## Cd1 Mg1 O4 Zn2 (space group Pmm2, No. 25), (100)-plane biaxial strain: -3%, cell clamped out of plane
MACE-MPA-0 (machine-learned potential) results
strain energy: 20.16 meV atom⁻¹
⟨σ$_∥$⟩ (tension positive): -8.616 GPa